Calculated properties

According to HSE, B on Si's site with added H near the interface of pseudomorphic Si0.75Ge0.25 on Si(001) (Si₀.₇₅Ge₀.₂₅ side of interface 1, d = 3.4 Å) (remark: one site in one model; one charge is only metastable; the passivant doesn't stay bonded at the defect; its rebonding leaves an atom further out short of a bond; this method missed its lab check) has an ε(0/-1) − E_VBM, Si₀.₇₅Ge₀.₂₅ of 1.55 eV.

According to HISS, a regular Si-Si bond with added H and F near the interface of SiO2 on Si0.75Ge0.25(001) strained to Si (1.6 Å into the Si0.75Ge0.25 from interface 1) (remark: one site in one model; one charge is only metastable; the passivant doesn't stay bonded at the defect; the defect moves or rebonds away from this site; the same calculation in HSE06 missed its lab check) has an ε(+2/+1) − E_VBM, Si₀.₇₅Ge₀.₂₅ of -0.80 eV.

At the HSE level, a Si vacancy near the interface of HfO₂/SiO₂ on Si₀.₇₅Ge₀.₂₅(001) strained in-plane to Si (depth 4.5 Å into Si₀.₇₅Ge₀.₂₅ from interface 4 (bottom Si₀.₇₅Ge₀.₂₅(001)/SiO₂ interface), bonded to 1 Ge and 3 Si) (remark: one site in one model; includes a wider rearrangement of the stack; not converged with the cell's size; this method missed its lab check) shows an ε(-1/-2) − E_VBM, Si₀.₇₅Ge₀.₂₅ of 0.73 eV, a depth of the (-1/-2) level below the Si₀.₇₅Ge₀.₂₅ conduction band minimum of 0.18 eV, a thermodynamic charge-state transition energy (-1/-2) measured from the valence band top of amorphous HfO₂ of 4.22 eV, an E_CBM(a-HfO₂) − ε(-1/-2) of 1.34 eV, a thermodynamic charge-state transition energy (-1/-2) measured from the valence band top of amorphous SiO₂ of 4.78 eV and an E_CBM(a-SiO₂) − ε(-1/-2) of 2.69 eV.